| formula | symmetry | theory | effective mass of electrons [mₑ] |
|---|---|---|---|
| SnGeO$_{4}$ | No. 113 | optB88-vdW | 0.20 |